When BaAuInGe2 (I4mm) is calculated with r2SCAN meta-GGA, the plasma energy ħω_p is 5.39 eV, the square root of the mean-square Fermi velocity is 9.49 ×10⁵ m/s, the product of resistivity and mean free path is 16.7 ×10⁻¹⁶ Ω m², the lowest Drude plasma frequency is 4.02 eV, the maximum plasma frequency is 5.96 eV and the resistivity–mean free path product along the best axis is 14.2 ×10⁻¹⁶ Ω m².
We ran r2SCAN meta-GGA on Sc4Zn2In5 (P2/m) and found that its plasma energy ħω_p is 3.78 eV, its square root of the mean-square Fermi velocity is 4.38 ×10⁵ m/s, its product of resistivity and mean free path is 16.1 ×10⁻¹⁶ Ω m², its lowest Drude plasma frequency is 2.99 eV, its maximum plasma frequency is 4.67 eV and its resistivity–mean free path product along the best axis is 11.5 ×10⁻¹⁶ Ω m².
We ran r2SCAN meta-GGA on Ca2FeGe2 (C2/m) and found that its plasma energy ħω_p is 0.68 eV, its square root of the mean-square Fermi velocity is 1.63 ×10⁵ m/s, its product of resistivity and mean free path is 184 ×10⁻¹⁶ Ω m², its lowest Drude plasma frequency is 0.56 eV, its maximum plasma frequency is 0.78 eV and its resistivity–mean free path product along the best axis is 136 ×10⁻¹⁶ Ω m².
When YPd4Au3 (Pmma) is calculated with r2SCAN meta-GGA, the plasma energy ħω_p is 4.36 eV, the square root of the mean-square Fermi velocity is 6.51 ×10⁵ m/s, the product of resistivity and mean free path is 17.8 ×10⁻¹⁶ Ω m², the lowest Drude plasma frequency is 3.11 eV, the maximum plasma frequency is 5.08 eV and the resistivity–mean free path product along the best axis is 13.4 ×10⁻¹⁶ Ω m².
We ran r2SCAN meta-GGA on Sc2Os5B4 (Pbam) and found that its plasma energy ħω_p is 1.61 eV, its square root of the mean-square Fermi velocity is 2.75 ×10⁵ m/s, its product of resistivity and mean free path is 54.6 ×10⁻¹⁶ Ω m², its lowest Drude plasma frequency is 1.16 eV, its maximum plasma frequency is 1.91 eV and its resistivity–mean free path product along the best axis is 39.5 ×10⁻¹⁶ Ω m².
We ran r2SCAN meta-GGA on PdV4Se8 (F-43m) and found that its plasma energy ħω_p is 2.12 eV, its square root of the mean-square Fermi velocity is 2.40 ×10⁵ m/s, its product of resistivity and mean free path is 30.5 ×10⁻¹⁶ Ω m² and its current spin polarisation P is -44 %.
When Co3NiPt4 (I4/mmm) is calculated with r2SCAN meta-GGA, the plasma energy ħω_p is 6.13 eV, the square root of the mean-square Fermi velocity is 5.01 ×10⁵ m/s, the product of resistivity and mean free path is 8.35 ×10⁻¹⁶ Ω m², the lowest Drude plasma frequency is 5.39 eV, the maximum plasma frequency is 6.47 eV and the resistivity–mean free path product along the best axis is 7.46 ×10⁻¹⁶ Ω m².
When BaAu2Zn4 (Pnma) is calculated with r2SCAN meta-GGA, the plasma energy ħω_p is 3.71 eV, the square root of the mean-square Fermi velocity is 5.48 ×10⁵ m/s, the product of resistivity and mean free path is 21.3 ×10⁻¹⁶ Ω m², the lowest Drude plasma frequency is 2.70 eV, the maximum plasma frequency is 4.91 eV and the resistivity–mean free path product along the best axis is 12.5 ×10⁻¹⁶ Ω m².